Calculated properties

- CaHI, sheet, on the lattice of CaHBr: r2SCAN+D3(BJ)-ATM+SOC ionization energy 6.28 eV
- InS, sheet: TPSS ionization energy 6.47 eV
- ordered In₀.₅Ga₀.₅Se, two-dimensional structure, -1.5% equibiaxial in-plane strain: PBE (remark: doubtful) ionization energy 6.05 eV
- GeBiSbS4, sheet, +1.6% biaxial strain in its plane: LAK (remark: doubtful) ionization energy 6.23 eV
- S₂V, two-dimensional structure, in the TaS₂ lattice: PBE ionization energy 5.93 eV
- Ge₂InS₅Sb, two-dimensional structure: PBE (remark: doubtful) ionization energy 5.53 eV
- GaTe, two-dimensional structure, +1% equibiaxial in-plane strain: PBE ionization energy 5.27 eV
- CrPS₄, two-dimensional structure: r2SCAN+rVV10 ionization energy 6.09 eV
- MoSe₂, two-dimensional structure, in the MoS₂ lattice: r2SCAN ionization energy 5.34 eV
- InScSe₂Te, two-dimensional structure: MS2 (remark: doubtful) ionization energy 5.14 eV
- GeSSb₂Te₃, two-dimensional structure: RPBE (remark: doubtful) ionization energy 4.92 eV
- AlFeP₂S₆, two-dimensional structure: PBEsol ionization energy 4.44 eV